First-principles data

| Formula | Symmetry | Functional | Result |
|---|---|---|---|
| Bi<sub>2</sub>ZnVO<sub>6</sub> | Cm | r2SCAN+U | average Bader volume of Bi 19.3 Å^3; average Bader volume of Zn 10.0 Å^3; average Bader volume of V 7.6 Å^3; average Bader volume of O 13.2 Å^3 |
| NaBa2PuO6 | Fm-3m | r2SCAN+U | E<sub>f</sub> -2.77 eV atom⁻¹ |
| ErFe2Si2 | I4/mmm | r2SCAN meta-GGA | CIELAB lightness 73; a* coordinate in CIELAB color space -1; CIE b* 7; CIELAB chroma 7 |
| PuIn | P4/mmm | r2SCAN meta-GGA | magnetic moment 0.00 Bohr magnetons per atom |
| Pt<sub>2</sub>RhIn | I-4m2 | r2SCAN meta-GGA | real dielectric function ε<sub>1</sub>(633 nm) -1.1; imaginary dielectric function ε<sub>2</sub>(633 nm) 31 |
| Ti<sub>2</sub>V<sub>2</sub>In | I4/mmm | r2SCAN meta-GGA | volume 16.8 Å^3/atom |
| K<sub>3</sub>Sr<sub>2</sub>PaS<sub>6</sub> | C2/m | r2SCAN+SOC | spin-splitting energy ΔE (VB) 0.00 meV; coefficient α of the SOC-induced valence-band spin splitting 0.00 eV Å; conduction-band spin splitting 0.00 meV; k-linear conduction-band spin-splitting coefficient 0.00 eV Å |
| Mn<sub>3</sub>Nb(PO<sub>4</sub>)<sub>6</sub> | R3 | r2SCAN+U | average QTAIM charge of Mn 2.17 e; average QTAIM charge of Nb 3.03 e; average QTAIM charge of P 3.90 e; average QTAIM charge of O -1.37 e |
| Pa<sub>2</sub>CrCo<sub>3</sub>P<sub>4</sub> | P-4m2 | r2SCAN meta-GGA | Fermi-level DOS including spin-orbit effects 0.38 per eV per atom |
| Ca<sub>2</sub>Ir<sub>5</sub>Si<sub>4</sub> | Fmmm | r2SCAN meta-GGA | bulk modulus B 152 GPa |
| Mg6Cu2In | Immm | r2SCAN meta-GGA | spectral width of the hyperbolic regime 0.00 eV; mean imaginary part of the interband dielectric function from 800 to 2500 nm 83 |
| La2PdZrS5 | Cmc21 | r2SCAN meta-GGA | nearest-neighbour bond length d(Pd–S) 2.36 angstrom; nearest-neighbour bond length d(Zr–S) 2.46 angstrom; nearest-neighbour bond length d(La–S) 2.86 angstrom |
| C3H5N4NaO6 | P21/c | r2SCAN+rVV10 | number of 1s electrons per hydrogen atom in filled states 0.6; mean energy of the filled hydrogen 1s states measured from the valence band edge -7.36 eV |
| AcMo(BO<sub>3</sub>)<sub>2</sub> | R-3 | r2SCAN+U | number of 6d electrons per actinium atom in filled states 0.9; mean energy of the filled actinium 6d states measured from the valence band edge -4.42 eV; number of 5f electrons per actinium atom in filled states 0.4; mean energy of the filled actinium 5f states measured from the valence band edge -3.78 eV; number of 4d electrons per molybdenum atom in filled states 4.0; mean energy of the filled molybdenum 4d states measured from the valence band edge -2.48 eV |
| C<sub>6</sub>H<sub>7</sub>BrN<sub>2</sub>O<sub>3</sub>Pb | P2<sub>1</sub>/c | r2SCAN+rVV10 shifted to the HSE06 gap | long-wavelength refractive index 1.84; electronic contribution to the dielectric constant 3.39; refractive index at a wavelength of 589 nm 1.89; birefringence in the long-wavelength limit 0.141; Δn at 589 nm 0.157; Abbe number V<sub>d</sub> 20 |
| Zr<sub>2</sub>V<sub>3</sub>Rh | R-3m | r2SCAN meta-GGA | bulk resistivity times mean free path along the axis where the product is largest 23.2 ×10⁻¹⁶ Ω m² |